LuCoH3 (Cmcm), (100) surface, 5.3 Å film; PBEsol; surface energy γ 1.9 J/m2
ScIrCoIn(110) slab (F4̄3m), film thickness 6.7 Å; vdW-DF (remark: doubtful: it includes the strain energy of another functional's geometry); surface energy γ 1.5 J/m2
VWSn(110) slab (I4/mmm), film thickness 8.9 Å; HSE06 (remark: doubtful: it includes the strain energy of another functional's geometry); surface energy γ 1.6 J/m2
Ni3Cu2Ga (P-3m1), (10-10) surface, 10.3 Å film; PBEsol; surface energy γ 2.2 J/m2
KTlAu₂Te₂(112̄0) slab (P3̄m1), film thickness 4.7 Å; MS0 (remark: doubtful: it includes the strain energy of another functional's geometry); surface energy γ 0.2 J/m2
Hf₃WC₄(010) slab (C2/m), film thickness 4.8 Å; HSE06 (remark: doubtful: it includes the strain energy of another functional's geometry); surface energy γ 3.6 J/m2
ordered YTe₀.₅S₀.₅(112̄0) slab (P6₃/mmc), film thickness 4.0 Å; PET-MAD-S 1.6 (machine-learned potential) (remark: doubtful); surface energy γ 0.8 J/m2
Ca₂CrN₃(100) slab (P1̄), film thickness 14.1 Å; revTPSS (remark: doubtful: it includes the strain energy of another functional's geometry); surface energy γ 1.1 J/m2
Pd₈Al₂Sb(100) slab (C2/m), film thickness 13.2 Å; HSE06 (remark: doubtful: it includes the strain energy of another functional's geometry); surface energy γ 1.6 J/m2
HfTi₂MoN₄(112̄0) slab (P3̄m1), film thickness 7.3 Å; r2SCAN; surface energy γ 2.3 J/m2
CaNi₂P₄(010) slab (Fddd), film thickness 11.5 Å; HSE06 (remark: doubtful: it includes the strain energy of another functional's geometry); surface energy γ 1.0 J/m2
LiBaGaP2 (C2/m), (100) surface, 21.6 Å film; PET-OMAD-S+D3(BJ) (machine-learned potential); surface energy γ 1.2 J/m2
Sc₃Pt₄In(101̄0) slab (R3̄m), film thickness 4.0 Å; HSE12s (remark: doubtful: it includes the strain energy of another functional's geometry); surface energy γ 1.5 J/m2
ordered InAs₀.₈Sb₀.₂(100) slab (Imm2), film thickness 8.7 Å; r2SCAN; surface energy γ 0.5 J/m2
CrB-type YGe (Cmcm), (100) surface, 10.6 Å film; optPBE-vdW (remark: doubtful: it includes the strain energy of another functional's geometry); surface energy γ 1.6 J/m2
GaAlAsSb(112̄0) slab (R3m), film thickness 10.4 Å; r2SCAN; surface energy γ 0.6 J/m2
Pb₂Sn₂S₃Te(100) slab (P1̄), film thickness 13.8 Å; PBEsol (remark: doubtful: the cells may differ in a second way, such as a distortion that only some of them made, so their differences needn't come from the stated change); surface energy γ 0.4 J/m2
RbAg3Se2 (C2/m), (100) surface, 15.0 Å film; r2SCAN; surface energy γ 0.5 J/m2
Li₂MgZnN₂(112̄0) slab (R3m), film thickness 5.2 Å; r2SCAN; surface energy γ 1.4 J/m2
Pb₂TaRuO₆(112̄0) slab (R3̄), film thickness 8.5 Å; r2SCAN; surface energy γ 1.2 J/m2
In₃AsSb₂(010) slab (C2/m), film thickness 8.9 Å; HSE06 (remark: doubtful: it includes the strain energy of another functional's geometry); surface energy γ 0.3 J/m2
TiCoAgAl(110) slab (P4mm), film thickness 12.1 Å; PET-OMat-S (machine-learned potential); surface energy γ 1.4 J/m2
SrMgTiPt₂(100) slab (I4̄m2), film thickness 6.4 Å; SevenNet-l3i5 (machine-learned potential); surface energy γ 0.9 J/m2
Co₅Te₆(101̄1) slab (R3̄), film thickness 5.4 Å; LDA (remark: doubtful: it includes the strain energy of another functional's geometry); surface energy γ 0.7 J/m2